DFT results

At the DFT (r2SCAN) level, vacancy-mediated F diffusion on the O sublattice in wurtzite BeO (path: the lowest for long-range travel within one plane, charge +1) (remark: a rival form or path lies close; not checked against measurements) shows an Em(ΔV/V0 = -1.5%, hydrostatic strain) of 4.537 eV, an Em(ΔV/V0 = +1.5%, hydrostatic strain) of 4.360 eV, a migration energy at -2% biaxial strain in the (001) plane of 4.689 eV, a migration energy at +2% biaxial strain in the (001) plane of 4.238 eV, a migration energy at -1% strain under uniaxial stress along [100], most favorable orientation of 4.457 eV and a migration energy at +1% strain under uniaxial stress along [100], most favorable orientation of 4.388 eV. At the DFT (r2SCAN) level, Sb migration by the interstitial mechanism in MgO (Fm-3m) (path: the lowest for long-range travel, charge -1) (remark: not checked against measurements) shows an Em(ΔV/V0 = -1.5%, hydrostatic strain) of 0.883 eV, an Em(ΔV/V0 = +1.5%, hydrostatic strain) of 0.747 eV, a diffusion barrier with -2% equibiaxial strain applied in the (001) plane (most favourable orientation) of 0.721 eV, a migration energy at -1% strain under uniaxial stress along [110], most favorable orientation of 0.833 eV and a migration energy at +1% strain under uniaxial stress along [110], most favorable orientation of 0.728 eV.